Computed values

V₂Pt₃Pd [Pmm2]
functional: r2SCAN
DOS near E_F (about ±0.4 eV): 0.697 states/eV per atom

Ag₄Zn₂InGa [Cmmm]
functional: PBEsol
DOS near E_F (about ±0.4 eV): 0.285 states/eV per atom
max. Γ phonon freq. (computed cell): 177.5 cm^-1
excess enthalpy over a mechanical mixture of I4/mmm Ag₂ZnIn and I4/mmm Ag₂ZnGa: 6.210 meV per atom

FeCo₃Al₂ [P4/mmm]
functional: PBEsol+SOC
DOS near E_F (about ±0.4 eV): 0.517 states/eV per atom
max. atomic spin moment m_s: 2.785 Bohr magnetons
maximum absolute m_orb over all atomic sites: 0.052 Bohr magnetons

D019 WIr₃
functional: PBEsol
DOS near E_F (about ±0.4 eV): 0.550 states/eV per atom

TiZn₅ [P2/m]
functional: HISS
DOS near E_F (about ±0.4 eV): 0.367 states/eV per atom

LaNi [P21/m]
functional: HSE06
DOS near E_F (about ±0.4 eV): 0.665 states/eV per atom

Cr₃WSb₈ [P422]
functional: PBEsol
DOS near E_F (about ±0.4 eV): 0.633 states/eV per atom
electron spin polarization in an energy window around E_F: 23.33 %
max. atomic spin moment m_s: 2.892 Bohr magnetons

WNb₃Se₄Te₄ [P3m1]
functional: r2SCAN
DOS near E_F (about ±0.4 eV): 0.620 states/eV per atom

TiV5 [P2/m]
functional: LDA
DOS near E_F (about ±0.4 eV): 1.671 states/eV per atom

NiPd₃In₈ [Pm3̄m]
functional: PBEsol
remark: doubtful
DOS near E_F (about ±0.4 eV): 0.359 states/eV per atom

NiPtAu2 [P2/m]
functional: r2SCAN
DOS near E_F (about ±0.4 eV): 0.650 states/eV per atom
electron spin polarization in an energy window around E_F: -49.97 %
max. Γ phonon freq. (computed cell): 200.2 cm^-1
max. atomic spin moment m_s: 0.990 Bohr magnetons
excess enthalpy over a mechanical mixture of R3̄m PtAu and R3̄m NiAu: -21.50 meV per atom

GeNb₂SiSb₂ [P4̄m2]
functional: optB88-vdW
DOS near E_F (about ±0.4 eV): 0.244 states/eV per atom

Ta₂NiAl₃ [P6₃/mmc]
functional: HSE06
DOS near E_F (about ±0.4 eV): 0.295 states/eV per atom

ordered Sr₀.₇₅Ca₀.₂₅Ge [Cm]
functional: PBEsol
DOS near E_F (about ±0.4 eV): 0.423 states/eV per atom
Hill shear modulus: 30.12 GPa
Young's modulus (Voigt–Reuss–Hill average): 73.45 GPa
max. Γ phonon freq. (computed cell): 200.6 cm^-1
excess enthalpy over a mechanical mixture of Cmcm SrGe and Cmcm CaGe: 8.917 meV per atom
ν_VRH: 0.219

V₂MoCr [Immm]
functional: r2SCAN+rVV10
DOS near E_F (about ±0.4 eV): 0.939 states/eV per atom

CaMg3Ge8 [R-3m]
functional: PBEsol
DOS near E_F (about ±0.4 eV): 0.236 states/eV per atom
Hill shear modulus: 29.39 GPa
Young's modulus (Voigt–Reuss–Hill average): 74.84 GPa
C11: 105.2 GPa
C12: 30.00 GPa
C13: 34.95 GPa